Calculations on S1 Se1 Te1 Zn3 [P3m1, No. 156] with DFT-PBE yield a lattice parameter a of 4.090 Å, a lattice parameter c of 10.02 Å, a mass per unit volume of 4.974 g/cc, an average distance from each atom to its closest neighbor of 2.452 Å and a shortest interatomic distance of 2.346 Å.
With DFT-PBEsol, we obtain for hcp aluminium(10-10) (9.8 Å thick layer) an average distance from each atom to its closest neighbor of 2.810 Å, a film thickness measured between the outermost atomic centers of 8.026 Å and a shortest interatomic distance of 2.805 Å.
Calculations on an Al atom occupying a Ge lattice site (Al_Ge) (site 2 of 2) in ordered Ge0.3Si0.7 [Cm, No. 8] (substituted fraction x = 1/9) with GFN1-xTB (tight binding) yield a computed energy gap between occupied and unoccupied states of 0.000 eV.
Calculations on a two-dimensional (2D) nanosheet of beta-H2NiO2 (3 layers thick) with r2SCAN+rVV10 yield a cleaving energy of 0.72 J/m2.
With DFT (LDA), we obtain for ordered AlP0.5As0.5 [R3m, No. 160] a m_e* of 0.31 m_0.
With DFT-PBE, we obtain for Co2 Hf1 Si2(1 0 0) [I4/mmm, No. 139] (5.6 Å thick layer) a WF of 4.54 eV.
Calculations on a neutral Se vacancy (V_Se) in Mo1 S1 Se1 [P-6m2, No. 187] (24-atom cell, chemical potentials of the pure elements) with DFT-PBE (remark: doubtful: it includes the strain energy of another functional's geometry) yield a defect formation enthalpy ΔH_f of 2.25 eV.
Calculations on Hf1 O8 Ti2 Zr1 [Pmmm, No. 47] with DFT-PBE yield a volume per atom of 11.9 A^3/atom.
Calculations on SC16 gallium monoarsenide(1 1 0) (7.3 Å thick layer) with hybrid DFT (HSE06) (remark: doubtful: the cells may differ in a second way, such as a distortion that only some of them made, so their differences needn't come from the stated change) yield an electron affinity (EA) of 3.91 eV. In experiments on GaAs (F-43m), the electron affinity is 4.07 eV (single crystal, (110) face, photoelectric threshold minus gap).
Calculations on a (1 1 0) slab of GeSe2 (germanium(IV) selenide) [Pa-3, No. 205] (7.2 Å thick layer) with DFT-PBEsol yield a γ_surf of 0.27 J/m2.
With WC, we obtain for a two-dimensional (2D) nanosheet of alpha-platinic oxide [P-3m1, No. 164] (2 layers thick) an electron affinity (EA) of 5.71 eV.
With BLYP, we obtain for As2 Ga5 P1 Sb2(1 0 0) [Imm2, No. 44] (8.3 Å thick layer) (remark: doubtful: it includes the strain energy of another functional's geometry) a γ_surf of 0.37 J/m2.
Calculations on the (11-20) surface of Al4PAs2Sb [R3m] (8.2 Å film) with AM05 yield an electron affinity (EA) of 4.04 eV.
Calculations on BiSbSe3 [R3m] with PBE+D3(BJ) yield a ΔH_f of -0.33 eV per atom.
With WC, we obtain for Hf1 O6 Zr2 [C2, No. 5] a m_e* of 1.00 m_0.
Calculations on chalcopyrite magnesium silicon nitride(1 1 0) [I-42d, No. 122] (9.8 Å thick layer) with DFT-PBEsol yield an ionisation energy of 5.36 eV.
With PBE+D3(BJ), we obtain for a two-dimensional (2D) nanosheet of ordered SnS1.5Se0.5 [Cm, No. 8] (3 layers thick) a cleaving energy of 0.34 J/m2.
With DFT (r2SCAN), we obtain for Ti2AlC MAX phase [P63/mmc] a D(E) averaged from about 0.2 eV below to about 0.2 eV above E_F of 0.321 states/eV per atom.
With DFT-PBE, we obtain for the (11-20) surface of δ-WN [P-6m2] (7.2 Å film) a WF of 4.53 eV. Experimentally, WN (phase not stated) has a work function of 5 eV (capacitor top electrode material).
Calculations on Ti1 W1 [Cmmm, No. 65] with EAM (force field) yield a volume per atom of 16.8 A^3/atom.
Calculations on Mg1 O3 Sn2(0 1 0) [P21/m, No. 11] (4.0 Å thick layer) with DFT-PBE yield an average distance from each atom to its closest neighbor of 2.084 Å, a film thickness measured between the outermost atomic centers of 2.378 Å and a shortest interatomic distance of 2.037 Å.
With DFT-PBEsol, we obtain for PdAu2Cu3Sn6 [R3] a D(E) averaged from about 0.4 eV below to about 0.4 eV above E_F of 0.337 states/eV per atom.
With GFN1-xTB (tight binding), we obtain for a Sb atom occupying a Si lattice site (Sb_Si) (site 11 of 13) in C3 Si13 [Pm, No. 6] (doped with 3.85% antimony) a D(E) averaged from about 0.4 eV below to about 0.4 eV above E_F of 0.214 states/eV per atom.
Calculations on a sheet of HfSnS4 [P2/m] (1 layer) with PET-MAD-S 1.6+D3(BJ) (machine-learned potential) yield a cleaving energy of 0.31 J/m2.